We ran r2SCAN on r2SCAN+rVV10 geometries on a surface N atom (bonded to 3 H and Si; donating an H bond to N; 0.9 Å below the adsorbate-free surface's top heavy atom) beside reacted MeSO3H (split into CH3O3S (on Si) and H (on N)) on amorphous Si₃N₄ (NH₂: 4.3 nm⁻², NH: 4.3 nm⁻²) (adsorbate coverage of 0.86 per nm²) (remark: one small patch, and a learned potential made the glass; the surface is metastable, as it has a lower form; other products may be lower) and found that its Bader charge of N (ground state) is -1.46 e and its Bader charge of N (with the core hole, counting its charge) is -1.40 e.
We ran r²SCAN on a pair made of a N interstitial and a N interstitial in w-aluminum nitride (charge 0, atom: N with 4 Al at 1.79 to 1.97 Å, 2.4 Å from the defect) and found that its Bader charge of N (ground state) is -2.36 e and its change in the Bader charge of N (from the perfect crystal) is 0.04 e.
When a pair made of F in an interstitial position and a substitutional P impurity at the N site in wurtzite gallium nitride (charge state +1) is calculated with r²SCAN, the Bader charge of N (one atom 3.3 Å from the defect's centre) is -1.61 e, the Bader charge of N (mean over 2 atoms 3.5 Å from the defect's centre) is -1.60 e, the Bader charge of Ga (one atom 3.6 Å from the defect's centre) is 1.61 e, the Bader charge of N (one atom 3.7 Å from the defect's centre) is -1.57 e and the Bader charge of N (one atom 4.9 Å from the defect's centre) is -1.66 e.